[HSE06 at r²SCAN's lattice] alpha-Al2O3 (space group R-3c), F on O's site, charge -1, C1 symmetry, atom: the defect's F, with 2 Al as neighbours: Einstein frequency along the stiffest axis (all other atoms fixed) = 542 1/cm
[r²SCAN-D4/SMD//B3LYP-D4] Cd-S bond breaking by H3PO4(aq) in CdS modeled as a Cd(OH)(H2O)2-SH cluster, 3 more waters included explicitly, 1 mol dm⁻³ etchant, proceeds directly with no adduct (remark: this method missed its lab check; includes the metal's uptake of water; the metal may hold too few waters): Gibbs free energy of the reactant complex relative to the separated reactants at 25 °C = -54.4 kJ mol⁻¹, Gibbs energy of the transition state relative to the separated reactants (2 Cd-O bonds form and Cd-S breaks, 25 °C) = -10.9 kJ/mol, relative Gibbs energy of the post-reaction complex (25 °C, separated reactants as zero) = -14.9 kJ mol⁻¹
[HSE06-D3(BJ)//r²SCAN+rVV10] clean Si(001)-(2×1) with its surface layer replaced by P, neutral N atom on Si's site, in-plane supercell area 2.36 nm² (remark: r2SCAN+rVV10 missed its lab check; includes a rearrangement of the surface; the dopant has lost some of that site's bonds): segregation energy to the 2nd atomic layer from the 9th (negative = energetically favored) = -0.01 eV, segregation energy from layer 9 to layer 3 (between dimer rows), negative if favorable = 0.37 eV
[rev-vdW-DF2] clean Ru(0001), band of the antisymmetric deformation of CH3 bonded to N (the lower in wavenumber of 2 such; 2 modes per cell) at the reacting site before the step SiMe3* → SiMe2* + Me* (earlier: SiMe3(NMe2) dissociates at its bond to NMe2), 1.0 nm² per periodic cell (remark: not checked against measurements): integrated IR absorption intensity per cell, polarised along the surface normal = 0.0 km/mol
[r²SCAN ΔSCF on r²SCAN+rVV10 geometries] α-cristobalite SiO2(101) with 2.4 OSiMe3 and 2.4 OH per nm², surface Si atom (bonded to O and 2 C, and to Si of the adsorbate; 1.4 Å below the adsorbate-free surface's top heavy atom) beside reacted SiCl2 (turned into CH3Cl2Si (with CH3 from the slab, on Si)), coverage 0.61 per nm² (remark: its lab check passed, but had no case like this; one of several forms of this termination; other products may be lower): Si 2p3/2 core ionization energy (relative to the vacuum level of the surface with no adsorbate, calibrated using one experimental peak) = 105.69 eV, Si 2p3/2 BE shift from the substrate signal = -2.15 eV, initial-state term of ΔEB(Si 2p3/2) relative to the substrate line = -1.46 eV, core-hole screening contribution to the Si 2p3/2 BE shift relative to the substrate signal = -0.69 eV
[r²SCAN+rVV10] β-ZrF4 (100) facet, ligand transfer F* + SiCl4 → Cl* + SiFCl3, which hands Cl to a top Zr atom (originally bonded to 6 F; already with 2 Cl in place of as many F), 1.54 nm² slab cell (remark: not checked against measurements; includes a rearrangement after desorption; other bonds change too): reaction energy of the product desorption step = -0.46 eV
[harmonic transition-state theory on RPBE//rev-vdW-DF2] breakdown of Co(CH2CHCH2)(CO)2 already adsorbed on Al/Co-terminated CoAl(110) into Co(CO)2* and CH2CHCH2* (remark: a ligand is bound by another atom than usual; no saddle was found on the path): common logarithm of the rate constant of the back reaction in s⁻¹ per site, at 300 °C and unit coverages = 3.8
[r²SCAN-D4//ωB97X-D3(BJ)] metathesis reaction ScH2Cl + BH3 → ScH3 + BH2Cl in the gas phase (remark: not checked against measurements): enthalpy change from reactants to products at 298 K = 135.1 kJ mol⁻¹
[PBEsol on HSE06 geometries] zinc-blende GaAs (space group F-43m), Ti on Ga's site, charge -1, spin 1, about Td symmetry, nucleus: Ti with 4 As at 2.54 Å, part of the defect and with the most spin (remark: transition-metal guests' couplings missed their lab check; much of the isotropic part may be the PAW potential's error; the orbital term is left out, and may be large): ⁴⁷Ti isotropic hyperfine coupling constant = 13.2 MHz
[GGA-PBEsol] layered hexagonal (held flat) Al0.75Sc0.25N with Zn on 8.33% of the cation sites and Zr on 8.33% of the cation sites, stress-free, one quasi-random Al28Sc12Zr4Zn4N48 cell (remark: not checked against measurements): a-axis length = 3.450 angstrom, c lattice parameter = 4.340 angstrom
[r²SCAN on r²SCAN+rVV10 geometries] 2H-WSe2 (space group P63/mmc) doped with 2.0×10²¹ cm⁻³ fluorine occupying 6.25% of the selenium sites, bulk layered crystal, periodic neutral dopants, undoped r2SCAN+rVV10 lattice, site symmetry m, no SOC (remark: not checked against measurements; another form is close in energy, and other methods may prefer it): energy change from undoped to doped crystal for the lowest majority-spin sublevel of the conduction band minimum = -0.972 eV, share of spectral weight held by the lowest level resulting from the splitting of the majority-spin CBM = 7 %, doping-induced shift of the second-lowest sublevel of the split conduction band edge (majority spin) = -0.048 eV, majority-spin weight of the second-lowest level split from the CBM = 48 %, doping-induced energy shift of the 3rd-lowest sublevel of the split conduction band edge, majority spin = 0.159 eV, majority-spin spectral weight of the third-lowest level of the split bottom of the conduction band = 18 %
[RPBE on rescaled r²SCAN geometries] RuO2 (ruthenium dioxide) (space group P4_2/mnm), N at a vacancy trap on the Ru sublattice, N–O coordination 1, one O shifted from its own site onto the Ru sublattice, vacancy formation included, N supplied by NH3 giving off H2, removed Ru referenced to the element (remark: not checked against measurements; run without spin, though r2SCAN would give the crystal moments): solution energy without ZPE correction = 4.72 eV, ZPE-corrected solution energy (ZPE from r2SCAN) = 4.36 eV
[rev-vdW-DF2] cleavage of the ring–SiH2 bond in cyclo[CH(SiH2)CHCHCHCH]*, giving (Cp)* and SiH2*, on the (110) face of the tetragonal phase of MoSi2 terminated by Mo/Si: breaking Si-C bond distance at the TS = 2.54 angstrom, abs(ν_imag) at the TS, rigid slab = 93 1/cm, net Bader charge of the adsorbate at the transition state = -1.02 e, ZPE difference between transition state and initial state = -0.05 eV
[HISS] W on Ga's site with added H near the interface of amorphous SiO2 on amorphous InGaZnO4, 0.3 Å into the amorphous InGaZnO4 from interface 1 (remark: one site in one model; the passivant doesn't stay bonded at the defect; an unsure charge correction; its depth differs with its charge; not checked against measurements): Fermi level above the amorphous InGaZnO4 VBM at which charge states +4 and +3 have equal formation energy = 1.96 eV
[r²SCAN+rVV10] zinc blende AlN with P on 4.17% of the anion sites, stress-free, Al48P2N46 cell (remark: not checked against measurements): a-axis length = 4.410 angstrom
[harmonic transition-state theory on optB88-vdW//rev-vdW-DF2] reaction chd* → cyclo[CH2CHCHCHCHCH]* + H* on Rh(111) precovered with 2.5 Me-amd per nm², 1.57 nm² cell, Me-amd: N,N'-dimethylacetamidinate, chd: 1,3-cyclohexadiene (remark: the same calculation in rev-vdW-DF2 missed its lab check on clean surfaces' barriers; may be too fast, as any rise to the separated fragments isn't counted): base-10 logarithm of the forward reaction rate constant in s⁻¹ at 200 °C = 9.4, base-10 logarithm of the forward reaction rate constant in s⁻¹ at 300 °C = 10.1, base-10 logarithm of the forward reaction rate constant in s⁻¹ at 400 °C = 10.5
[r²SCAN] amorphous GaZnO_x (Ga/Zn = 1/5), O atom (bonded to 1 Ga and 2 Zn at 1.82 to 1.91 Å), sample 5, generated by quenching, no defect introduced (remark: such values missed their lab check; a learned potential made the glass): electric quadrupole coupling constant C_Q of the O-17 nucleus = 5.06 MHz, asymmetry parameter η of the electric field gradient tensor = 0.42
[r²SCAN] amorphous In-Ga oxide (In:Ga = 1:5), O atom (bonded to 1 In and 3 Ga; 2.98 Å from the defect) at an O vacancy with two H 4.0 and 5.8 Å away (charge +2; as one H on metal and a hydroxyl; the missing O was bonded to 3 Ga; the metals nearest to the vacant site are Ga at 2.1 Å, Ga at 2.2 Å, Ga at 2.6 Å, Ga at 2.8 Å and Ga at 3.0 Å) (remark: such values missed their lab check; a learned potential made the glass; includes a lasting rearrangement of the glass): electric quadrupole coupling constant C_Q of the O-17 nucleus = 3.20 MHz, asymmetry parameter η of the electric field gradient tensor = 0.38
[ωB97M-V//r²SCAN+rVV10 with a CCSD(T) cluster correction] (0001) surface of β-Si3N4 with 6.0 NH2 nm⁻² and 6.0 NH nm⁻², etch step (*N)SiF3 + HF(g) + HF(g) → *NH + HF(g) + SiF4(g) (HF breaking the last Si-N back bond, with a second HF as the proton's relay; once the site has reacted with 2 HF; the site also has a dative bond), 1.50 nm² slab cell (remark: r2SCAN+rVV10 missed its lab check on barriers; a higher saddle may lie on the way; a lower path may exist; the reference surface relaxed to a lower form; the saddle covers only a later part of the step; the saddle covers only part of the step): Ea,rev (from the adsorbed products) = 2.55 eV
[rev-vdW-DF2] Si2H6 adsorbed on Co/Si-terminated CoSi(100) precovered with 3.4 CO per nm², 1.17 nm² cell (remark: this method missed its lab check on clean surfaces; it may split as it lands): adsorbate binding energy (negative = attractive) = -2.31 eV
[PW6B95-D3(BJ)//ωB97X-D3(BJ)] product complex of the gas-phase abstraction SiH(N(CH3)2)3 + O → SiH(N(CH2)(CH3))(N(CH3)2)2 + OH, S = 1 (remark: not checked against measurements): relative enthalpy at 298 K (vs. separated reactants) = -80.6 kJ mol⁻¹
[transition-state theory with Eckart tunneling on ωB97M-V//ωB97X-D3(BJ)] the gas-phase protolysis B(CH3)3 + HBr → BBr(CH3)2 + CH4 (remark: this method missed its lab check on rates): log₁₀[k∞(100 °C)/(cm³ molec⁻¹ s⁻¹)] = -24.0, log₁₀[k∞(200 °C)/(cm³ molec⁻¹ s⁻¹)] = -21.7, log₁₀[k∞(300 °C)/(cm³ molec⁻¹ s⁻¹)] = -20.2, log₁₀[k∞(400 °C)/(cm³ molec⁻¹ s⁻¹)] = -19.1
[PBEsol on HSE06 geometries] ordered Hf0.5Zr0.5O2 (space group Pc), complex formed by Al on the Zr site and Si on the Hf site (AlZr–SiHf), polar orthorhombic phase, Hf and Zr in alternate (001) planes, charge 0, spin 1/2, about C1 symmetry, nucleus: O with 1 Si at 1.79 Å, 1 Zr at 2.50 Å and 1 Hf at 2.74 Å, with the most spin (remark: a lower, rearranged state exists): Fermi contact hyperfine coupling a_iso of ¹⁷O = -28.5 MHz, ¹⁷O anisotropic hfi parameter (A∥ − a)/2 = -91.4 MHz, ¹⁷O quadrupole coupling constant = -8.24 MHz, net spin within the atom's Voronoi cell = 0.597 electrons
[rev-vdW-DF2//r²SCAN+rVV10] fluorinated monoclinic ZrO2(-111), with 18.0 F per nm², ligand transfer F* + AlCl2(CH3) → Cl* + AlFCl(CH3), which hands Cl to a top Zr atom (originally bonded to 5 F and 3 O), 1.33 nm² cell (remark: r2SCAN+rVV10 missed its lab check on barriers; a higher saddle may lie on the way; a more strongly bound state lies off this path; the barrier may be largely the molecule's release from another site; the starting site has a lower form; the surface is metastable, as it has a lower form): overall barrier including desorption (largest rise from any state to a later one) = 1.28 eV
[r²SCAN] V_Ge close to the interface between pseudomorphic Ge and Si(001), 0.7 Å into the Ge from interface 1, at a site bonded to 2 Ge + 2 Si, Fermi level at the VBM of Ge, against Ge (remark: one site in one model; not checked against measurements): E_form(q = 0) = 2.54 eV, E_form(q = -1) = 2.35 eV, E_form(q = -2) = 2.37 eV
[r²SCAN+rVV10] GaP(110) clean surface, reaction Mg (adatom) + Ga (top layer) → Mg (top layer) + Ga (adatom) (an adatom's exchange into the top layer), in-plane supercell area 1.25 nm² (remark: not checked against measurements): net energy change on reaction, ΔE = 0.08 eV
[r²SCAN] an extra Ag atom in amorphous Ni55W45, relaxed from the largest voids, mean over sites (remark: a learned potential made the glass): QB(Ag) at the TS of the lowest-Ea hop = -0.36 e, volume of the Bader basin of Ag at the easiest hop's saddle = 15.5 Å³, μ(Ag) at the saddle point, lowest-barrier hop = 0 μ_B, nearest-neighbor distance of Ag at the saddle point of the lowest-barrier hop = 2.42 angstrom
[optB88-vdW on rev-vdW-DF2 geometries] adsorbate-free monoclinic HfO2(001) surface, ordered monolayer of the thiol C6HF5S (R-SH → RS* + H*, R = pentafluorophenyl, H* on a surface anion) (remark: this kind of calculation missed its lab check; at one density or more, includes a rearrangement of the surface; at one density or more, the reference surface relaxed to a lower form): molecular areal density of lowest energy per molecule (candidates 1.9, 2.53 and 3.79) = 1.90 molecules/nm²
[r²SCAN] diffusion of the interstitial N along the coincidence interface of tetragonal WSi2(110) with N-terminated TiN(111), periodic interface cell with 4:9 surface cells, 0.2° between the lattices, TiN strain 1.2% × 0.4% (remark: this method missed its lab check; an idealized interface; some host atoms leave their sites in the lowest form): ΔEm ([-111]) = 1.82 eV, in-plane migration barrier perpendicular to [-111] = 2.24 eV, excess migration barrier over bulk for the easiest direction = 0.93 eV, migration barrier in the easiest direction minus the bulk's, plus the segregation energy = -2.84 eV
[r²SCAN+rVV10] isolated Nb adatom on Ir(100): d_min(adatom–Ir) at the lowest-energy adsorption site = 2.50 angstrom, Δz from the clean surface's topmost atom, at the most stable binding site = 1.67 angstrom, net Bader charge at the lowest-energy adsorption site = 1.27 e, abs(ms) of the adatom from Hirshfeld partitioning, lowest-energy adsorption site = 0.00 μ_B
[HSE06 ΔSCF on r²SCAN+rVV10 geometries] bare AlN(10-10), surface Al atom (bonded to 3 N, and to F of the adsorbate; 0.8 Å below the adsorbate-free surface's top heavy atom; one of 3 alike) beside reacted F2 (split into 2 × F (on Al)), coverage 1.08 per nm² (remark: its lab check passed, but had no case like this; its calibration, in a metal, may not carry over; other products may be lower): Al 2p3/2 core ionization energy (relative to the vacuum level of the surface with no adsorbate, calibrated using one experimental peak) = 78.07 eV
[r²SCAN+rVV10] H-terminated 4H-SiC(000-1) (one H per surface C atom), etch step (*Si)CH3 + H(g) → *Si• + CH4(g) (H• breaking the last C-Si back bond, from the C side; once the site has reacted with 2 H2), A_cell = 0.98 nm² (remark: on the hexagonally stacked one of this polytype's two terraces; charges from the smooth valence density): net Bader charge on the Si atom involved in the reaction at the transition state = 2.46 e, net Bader charge on the C atom involved in the reaction at the transition state = -0.39 e, net Bader charge on the H atom involved in the reaction at the transition state = -0.12 e